First-principles data

Ga4Na (space group No. 139), (001) biaxial strain, ε = -1.2% by GGA-PBEsol -> electronic density of states near the Fermi level (within about 0.2 eV) 0.201 states/eV per atom, E(ε) − E(0) 1.832 meV atom⁻¹, average in-plane stress (σ_xx + σ_yy)/2 (tensile > 0) -1.285 GPa
Al2Zr4SbP (space group No. 6), (001) biaxial strain, ε = +1.5% by r²SCAN -> electronic density of states near the Fermi level (within about 0.2 eV) 0.292 states/eV per atom
AlSc2P3 (space group No. 187) by optB88-vdW -> electronic density of states near the Fermi level (within about 0.2 eV) 0.177 states/eV per atom
Fe2Ni (space group Fm-3m) by LDA -> electronic density of states near the Fermi level (within about 0.2 eV) 1.201 states/eV per atom, mean magnitude of the group velocity on the Fermi surface 2.147 10⁵ m/s, spin polarization around the Fermi energy -70.01 %, highest spin magnetic moment among all atomic sites 2.625 Bohr magnetons
GaAlAsBi (space group No. 160), (11-20) biaxial strain, ε = -0.5% by GGA-PBE -> electronic density of states near the Fermi level (within about 0.2 eV) 0.089 states/eV per atom, E(ε) − E(0) 0.435 meV atom⁻¹, average in-plane stress (σ_xx + σ_yy)/2 (tensile > 0) -0.468 GPa
Sn2PbSrSe6 (space group No. 123) by GGA-PBE -> electronic density of states near the Fermi level (within about 0.2 eV) 0.423 states/eV per atom
Ce2Al2GeSi (space group Imm2), +2% uniaxial strain along [001], other dimensions held by GGA-PBE (remark: doubtful) -> electronic density of states near the Fermi level (within about 0.2 eV) 2.303 states/eV per atom
TaTiGeSi3 (space group C2), on the lattice of HfTiGeSi3 by GGA-PBE -> electronic density of states near the Fermi level (within about 0.2 eV) 0.306 states/eV per atom
ordered GaP0.2Sb0.8 (space group No. 123), at 1.5 GPa by LDA (remark: doubtful) -> electronic density of states near the Fermi level (within about 0.2 eV) 0.447 states/eV per atom
Re2MoTi (space group No. 225), (110) biaxial strain, ε = -1% by GGA-PBE -> electronic density of states near the Fermi level (within about 0.2 eV) 0.397 states/eV per atom, mean magnitude of the group velocity on the Fermi surface 4.110 10⁵ m/s, E(ε) − E(0) 4.805 meV atom⁻¹, average in-plane stress (σ_xx + σ_yy)/2 (tensile > 0) -5.152 GPa
Mo (space group Im-3m) by WC -> electronic density of states near the Fermi level (within about 0.2 eV) 0.626 states/eV per atom, mean magnitude of the group velocity on the Fermi surface 7.926 10⁵ m/s
rhombohedral BiFeO3 (space group R3c) by GGA-PBE (remark: not the ground state) -> electronic density of states near the Fermi level (within about 0.2 eV) 0.603 states/eV per atom, spin polarization around the Fermi energy -56.85 %, highest spin magnetic moment among all atomic sites 3.358 Bohr magnetons, energy per atom referenced to the Pnma structure 2.60 meV atom⁻¹ [measured: ordered moment 3.7 μB (perovskite, for Fe, neutron diffraction)]
YHfFe4 (space group F-43m), no spin by GGA-PBEsol -> electronic density of states near the Fermi level (within about 0.2 eV) 1.764 states/eV per atom, E − E_FM (reference started ferromagnetic) 154.5 meV per Fe atom
Ti2ZrHfSi4 (space group No. 47), at 20 GPa by r²SCAN -> electronic density of states near the Fermi level (within about 0.2 eV) 0.476 states/eV per atom
Mo3Ti (space group Pm-3n) by r²SCAN (remark: doubtful) -> electronic density of states near the Fermi level (within about 0.2 eV) 1.018 states/eV per atom
Ti4C3N (space group Pm-3m), -0.8% biaxial strain in the (001) plane by GGA-PBEsol -> electronic density of states near the Fermi level (within about 0.2 eV) 0.220 states/eV per atom, E(ε) − E(0) 2.640 meV atom⁻¹, average in-plane stress (σ_xx + σ_yy)/2 (tensile > 0) -5.396 GPa
ZnAgTi2 (space group No. 123) by vdW-DF -> electronic density of states near the Fermi level (within about 0.2 eV) 1.101 states/eV per atom, mean magnitude of the group velocity on the Fermi surface 3.165 10⁵ m/s, spin polarization around the Fermi energy -14.88 %, highest spin magnetic moment among all atomic sites 0.463 Bohr magnetons
NiTiSi2 (space group No. 123), (001) biaxial strain, ε = -1% by GGA-PBE -> electronic density of states near the Fermi level (within about 0.2 eV) 0.495 states/eV per atom, mean magnitude of the group velocity on the Fermi surface 4.173 10⁵ m/s, E(ε) − E(0) 2.339 meV atom⁻¹, average in-plane stress (σ_xx + σ_yy)/2 (tensile > 0) -2.792 GPa
NbTiBa2O6 (space group No. 123) by r²SCAN -> electronic density of states near the Fermi level (within about 0.2 eV) 0.218 states/eV per atom
cubic barium metaplumbate (space group No. 221) by LAK (remark: doubtful) -> electronic density of states near the Fermi level (within about 0.2 eV) 0.113 states/eV per atom
ordered Sn0.5Ge0.5Pb2 (space group No. 156), at 0.5 GPa by GGA-PBE -> electronic density of states near the Fermi level (within about 0.2 eV) 0.213 states/eV per atom
Mo3W2Nb (space group No. 12) by GGA-PBEsol -> electronic density of states near the Fermi level (within about 0.2 eV) 0.463 states/eV per atom
VBiTe4 (space group No. 187), lattice fixed to that of BiTaTe4 by r²SCAN -> electronic density of states near the Fermi level (within about 0.2 eV) 0.482 states/eV per atom, spin polarization around the Fermi energy 25.84 %, highest spin magnetic moment among all atomic sites 1.381 Bohr magnetons
MgCu (space group No. 221), sheared by +1.5% between the [001] and [110] axes by GGA-PBEsol -> electronic density of states near the Fermi level (within about 0.2 eV) 0.290 states/eV per atom, mean magnitude of the group velocity on the Fermi surface 11.56 10⁵ m/s, E(ε) − E(0) 0.622 meV atom⁻¹, shear stress component 0.958 GPa
ordered PtGe0.25Si0.75 (space group No. 6), -0.5% strain applied along the [010] axis by GGA-PBE -> electronic density of states near the Fermi level (within about 0.2 eV) 0.245 states/eV per atom, E(ε) − E(0) 0.142 meV atom⁻¹, axial stress under uniaxial loading (tensile positive) -0.659 GPa
Ga2MnTi (space group No. 65) by GGA-PBE -> electronic density of states near the Fermi level (within about 0.2 eV) 0.636 states/eV per atom, spin polarization around the Fermi energy 4.17 %, highest spin magnetic moment among all atomic sites 2.430 Bohr magnetons
Ru3Ge (space group No. 221) by GGA-PBEsol -> electronic density of states near the Fermi level (within about 0.2 eV) 1.768 states/eV per atom, mean magnitude of the group velocity on the Fermi surface 2.506 10⁵ m/s
Fe3Mn (space group No. 187) by GGA-PBE -> electronic density of states near the Fermi level (within about 0.2 eV) 1.171 states/eV per atom, mean magnitude of the group velocity on the Fermi surface 3.283 10⁵ m/s
BN (boron nitride) (space group No. 187) by LDA -> electronic density of states near the Fermi level (within about 0.2 eV) 0.208 states/eV per atom, mean magnitude of the group velocity on the Fermi surface 8.823 10⁵ m/s, E − E_WZ 2516 meV atom⁻¹
VSSe (space group No. 156), (0001) biaxial strain, ε = +1.6% by PBE+D3(BJ) -> electronic density of states near the Fermi level (within about 0.2 eV) 0.601 states/eV per atom, spin polarization around the Fermi energy 2.17 %, highest spin magnetic moment among all atomic sites 0.606 Bohr magnetons, E(ε) − E(0) 3.836 meV atom⁻¹, average in-plane stress (σ_xx + σ_yy)/2 (tensile > 0) 2.244 GPa
VMoSe4 (space group No. 187), lattice fixed to that of MoVS4 by rev-vdW-DF2 -> electronic density of states near the Fermi level (within about 0.2 eV) 0.474 states/eV per atom, spin polarization around the Fermi energy -8.30 %, highest spin magnetic moment among all atomic sites 0.285 Bohr magnetons
ordered Ir2Ge0.5Si0.5 (space group No. 166) by GGA-PBE -> electronic density of states near the Fermi level (within about 0.2 eV) 0.861 states/eV per atom